Computed values

crystal & symmetry & functional & calculated direct band gap [eV] & m_h* (harmonic average over directions) [mₑ] \\
\hline
Pb4Mg2Se5Te & P-3m1, no. 164 & HSE06 & 0.894 & 0.166 \\